Simulation summary

DFT (r2SCAN) gives ScZrPd6 (I4mm, no. 107) a compression modulus of 169 GPa.
r²SCAN+rVV10 gives WAs2Te2 (P3m1) a V/N of 27.2 A^3/atom.
DFT (r2SCAN) gives Fe2Pd (Fd-3m) a crystallographic density Dx of 9.25 g/cm3, an energy relative to competing phases of 73 meV/atom, a cohesive energy of the solid of 4.49 eV atom⁻¹ and a D(EF) of 0.48 per eV per atom.
DFT (PBEsol) gives Mn2AlB2 MAB phase (Cmmm) an E_f of -0.51 eV atom⁻¹.
perturbation theory (r²SCAN) gives Cu2HgTiSe4 (I-42m, no. 121) (temperature: 600, bands: hse06, carriers: holes, doping: 19) an electronic dielectric constant supplied to AMSET of 12.8.
r²SCAN+U predicts that Nb7V2O10 (P4/mmm, no. 123) has a maximum local magnetic moment of 2.00 μB, a magnetization of 0.00 T, an absolute spin polarisation at the Fermi level of 0.00 % and an energy advantage of parallel spin alignment over the best alternative arrangement of -135 meV per magnetic atom.
hybrid DFT (HSE06) predicts that PtGeO4 (P2/m, no. 10) has a calculated Eg (direct) of 1.41 eV.
DFT (r2SCAN) gives Y2ThSi12O4 (R-3m, no. 166) (temperature: 300) a c-axis lattice thermal conductivity at room temperature from the Boltzmann transport equation with r2SCAN of 7.45 W m⁻¹ K⁻¹.
Boltzmann equation in the hybrid HSE06 predicts that MgMnTeO6 (P42nm, no. 102) (temperature: 300) (remark: without scattering by spins) has a HSE06-BTE ⟨κl⟩ at room temperature of 26.91 W m⁻¹ K⁻¹, a smallest eigenvalue of κ_lat (HSE06, phonon BTE, T = 300 K) of 24.60 W m⁻¹ K⁻¹ and an anisotropy factor κ_lat(max)/κ_lat(min) at room temperature from the BTE with the HSE06 hybrid functional of 1.28.
r²SCAN+rVV10 gives Lu2O2Se (P-3m1) a magnetic moment of 0.00 μB per atom.
hybrid DFT (HSE06) predicts that strontium gallate (Pmmn, no. 59) has a calculated Eg (direct) of 4.86 eV and a calculated energy gap including spin-orbit interaction of 4.75 eV. When SrGa2O4 (phase not stated) is measured, the optical gap is 4.7 eV (optical absorption).
r²SCAN+U predicts that Hg3NiO5 (C2/c, no. 15) has a calculated Eg (direct) of 0.60 eV.
an optimally tuned hybrid with spin-orbit coupling gives Ba2SrTe3 (Immm) a calculated band gap of 2.77 eV.
r²SCAN+rVV10 predicts that ordered MgHfTe2I0.5Br1.5 (P3m1, no. 156) has a shear modulus of elasticity of 15 GPa and a modulus of elasticity in tension of 36 GPa.
r²SCAN+rVV10 predicts that the (100) surface of WOCl4 (I4) has a surface energy γ of 0.14 J/m2.
Boltzmann equation in PET-MAD, on a structure that the potential relaxed and DFT didn't predicts that Bi6TeO12 (R-3, no. 148) (temperature: 300) has a directionally averaged lattice contribution to the thermal conductivity at room temperature (MLFF + BTE) of 2.27 W m⁻¹ K⁻¹, a maximum directional lattice thermal conductivity κ_lat at room temperature (BTE with MLIP force constants) of 3.37 W m⁻¹ K⁻¹, a Boltzmann-transport lattice thermal conductivity κl along the poorest-conducting direction at room temperature from a machine-learned force field of 1.72 W m⁻¹ K⁻¹, a max-to-min anisotropy ratio of the phonon thermal conductivity at room temperature from BTE calculations with a machine-learned force field of 1.96, an isotopically pure mean κL at room temperature (MLIP, BTE) of 2.27 W m⁻¹ K⁻¹ and a MLIP-predicted mean relative line width of the phonon modes at room temperature from the Peierls-Boltzmann equation of 3.43 %.
r²SCAN+rVV10 gives Be3PdTe4 (P-4m2) an E_f of -0.40 eV atom⁻¹.
r²SCAN+rVV10 gives Bi2Hg4TaF12 (P1, no. 1) (wavelength: 633, thickness: 10) a lowest plasma energy ħω_p over all polarisations of 0.00 eV, an ωp,mid/ωp,max (principal values) of 0.51, a photon-energy span of the optically clear window above the lowest-lying plasmon mode of 2.29 eV, a reflectivity R(λ = 633 nm) of 45 %, a quasi-static Q_LSPR (−ε1/ε2) at 633 nm of 0.16 and a L* colour parameter of 72.
hybrid DFT (HSE06) gives PbBi2Si3O9(TeO3) (P213) a calculated band gap of 5.04 eV.
DFT (r2SCAN) predicts that Zr2RhIr3Zn2 (Pn-3m, no. 224) has a crystallographic density Dx of 13.23 g/cm3, an energy relative to competing phases of 2 meV/atom, a cohesive energy of the solid of 5.89 eV atom⁻¹ and a D(EF) of 0.10 per eV per atom.
HSE06 with spin-orbit coupling where it matters, at 300 K gives SrSe2 (P63/mmc, no. 194) an electron density-of-states effective mass (HSE06) of 0.75 m_0.
DFT (r2SCAN) gives CdPbP8 (P4/nmm, no. 129) a V/N of 23.5 A^3/atom.
DFT (r2SCAN) predicts that Li3MgHf8Zr4N16 (I4/mmm) has an E_f of -1.79 eV atom⁻¹.
DFT (r2SCAN) gives NdNiGe2 (Cmcm, no. 63) a crystallographic density Dx of 7.80 g/cm3, an energy relative to competing phases of -34 meV/atom and a D(EF) of 0.42 per eV per atom.